First-principles data

β-carborundum, Si-site Zn (Zn_Si), 3C polytype, 0 charge state, S = 1, approximately C_3v symmetry
functional: DD-PBE0 on HSE06 geometries
remark: such values missed their lab check; not corrected for spin contamination
electron spin dipole-dipole part of the fine-structure parameter D: 1818 MHz
spin-spin ZFS parameter abs(ESS): 0.00 MHz

disilicon dinitride oxide in #36, N–B defect pair (N_O–B_Si), charge state 0, total spin 1, approximate point group C1
functional: r²SCAN on HSE06 geometries
remark: such values missed their lab check; not corrected for spin contamination
electron spin dipole-dipole part of the fine-structure parameter D: 39764 MHz
spin-spin ZFS parameter abs(ESS): 259 MHz

monoclinic gallium sesquioxide, Zn–N defect pair (Zn_Ga–N_O), charge +2, spin 1, on the Ga site with 4 O at a mean 1.84 Å and the O site with 3 Ga at a mean 1.91 Å, about C1 symmetry
functional: DD-PBE0 on HSE06 geometries
remark: such values missed their lab check; the ground state is unsure; not corrected for spin contamination
electron spin dipole-dipole part of the fine-structure parameter D: 37673 MHz
spin-spin ZFS parameter abs(ESS): 227 MHz

h-boron nitride, C–Be defect pair (C_N–Be_B), q=0, S=1, approx. C2v, expt. lattice
functional: HSE06
remark: such values missed their lab check; the ground state is unsure; not corrected for spin contamination; values under 150 MHz may be the supercell's
electron spin dipole-dipole part of the fine-structure parameter D: 19186 MHz
spin-spin ZFS parameter abs(ESS): 9 MHz